DFT results

compound & system & method & Ge-Si distance at the transition state (a bond that the reaction forms, shorter of two) [Å] & Ge-Si distance at the transition state (a bond that the reaction forms, longer of two) [Å] & Ge-Ge distance at the transition state (a bond that the reaction breaks) [Å] & lower bound on the transition state's imaginary frequency [cm-1] \\
\hline
clean Si(001)-2×1, strained by −1.5% in its plane & reaction Ge2H6(g) → GeH3* + GeH3* (dissociative adsorption; the two halves go to facing atoms of two dimer rows) at whichever two nearby dimer atoms give the lowest path (bare Si and bare Si), 2.29 nm² cell & r²SCAN+rVV10 & 2.80 & 3.04 & 2.58 & 114 \\